DFT results

We ran ωB97X-D3(BJ) on the gas-phase silylation Ir(acac)(cod) + SiH4 → Ir(SiH3)(cod) + Hacac (Hacac: acetylacetone (enol), acac: acetylacetonate, cod: 1,5-cyclooctadiene) and found that its length of the newly formed Ir–Si bond in the first product is 2.38 Å, its Mayer bond order between the newly bonded Ir and Si atoms in the first product is 0.93, its Ir Hirshfeld charge (first product) is 0.15 e, its length of the newly formed H–O bond in the second product is 1.01 Å and its Mayer bond order of the new H-O bond in the second product is 0.86.
We ran ωB97X-D3(BJ) on the gas-phase silylation Ir(C2H4)2Cp + SiH4 → Ir(C2H4)2(SiH3) + CpH and found that its length of the newly formed Ir–Si bond in the first product is 2.25 Å, its Mayer bond order between the newly bonded Ir and Si atoms in the first product is 1.20, its Ir Hirshfeld charge (first product) is 0.16 e, its length of the newly formed H–C bond in the second product is 1.11 Å and its Mayer bond order of the new H-C bond in the second product is 0.92.
When the gas-phase silylation reaction IrCl(CO)3 + SiH4 → Ir(SiH3)(CO)3 + HCl is calculated with ωB97X-D3(BJ), the length of the newly formed Ir–Si bond in the first product is 2.44 Å, the Mayer bond order between the newly bonded Ir and Si atoms in the first product is 0.73, the Ir Hirshfeld charge (first product) is -0.10 e, the length of the newly formed H–Cl bond in the second product is 1.28 Å and the Mayer bond order of the new H-Cl bond in the second product is 0.99.
We ran ωB97X-D3(BJ) on gaseous Ir(SiH3)⁻ (doublet, anion of: (silyl)iridium) and found that its distance between Ir and Si is 2.208 Å.